Simulation summary

An O atom (bonded to 1 In and 3 Zn at 1.89 to 2.47 Å) in amorphous InGaZnO4 (cooled at 3 K/ps) (defect-free, quenched sample 3) was studied in LAK on r2SCAN geometries (remark: such values missed their lab check; a learned potential made the glass), where its NQCC C_Q for ¹⁷O equals 2.29 MHz.